Calculated properties

Task: estimate the PBEsol ΔSCF on r2SCAN+rVV10 geometries result for a Hf atom (bonded to 4 Cl, and to 2 F of the surface) of intact adsorbed HfCl4 on fluorinated (1̄11) surface of monoclinic HfO₂ with 18.3 F atoms per nm² (adsorption density 0.76 nm⁻²) (remark: its lab check passed, but had no case like this; the surface is metastable, as it has a lower form; partly dissociated, with a bond stretched by over 18%; a bond of the surface opens; less sure for a transition metal in a compound).
Answer: Hf 4f7/2 binding energy shift relative to the substrate peak -0.10 eV